[LDA] tetragonal ZnCoC4N4Se4 [I-4, no. 82] (remark: doubtful: it includes the strain energy of another functional's geometry): energy of formation = 0.29 eV per atom
[PBEsol] trigonal Cd3Hg2ZnS6 [P3m1, no. 156]: bulk modulus = 63 GPa